Computed values

Formula & Functional & Remark & Result \\
\hline
reaction CH$_{3}$C(CH$_{2}$)C(CH$_{2}$)(CH$_{3}$)O* + O* → CH$_{3}$C(CH)C(CH$_{2}$)(CH$_{3}$)O* + OH* on the Ru(0001) surface & harmonic transition-state theory on optB88-vdW//rev-vdW-DF2 & the same calculation in rev-vdW-DF2 missed its lab check on barriers & log10 of the forward rate constant in s⁻¹ (200 °C, per site at unit coverages) -2.7; log10 of the forward rate constant in s⁻¹ (300 °C, per site at unit coverages) 0.1; log10 of the forward rate constant in s⁻¹ (400 °C, per site at unit coverages) 2.0; log10 of the backward rate constant in s⁻¹ (300 °C, per site at unit coverages) 4.0 \\
the reaction CHCCCH* → CHCCC* + H* on Mo(321) & harmonic transition-state theory on optB88-vdW//rev-vdW-DF2 & the same calculation in rev-vdW-DF2 missed its lab check on barriers & log10 of the forward rate constant in s⁻¹ (200 °C) 6.2; log10 of the forward rate constant in s⁻¹ (300 °C) 7.5; log10 of the forward rate constant in s⁻¹ (400 °C) 8.3; log10 of the backward rate constant in s⁻¹ (300 °C, per site at unit coverages) 4.1; log10 of the reaction probability per collision from the gas (300 °C) 0.0 \\